| Formula | Symmetry | Theory | Remark | Hole effective mass (harmonic mean over directions) [m_0] |
|---|---|---|---|---|
| orthorhombic Tl4InI5 | Immm | DFT-PBEsol | doubtful | 0.375 |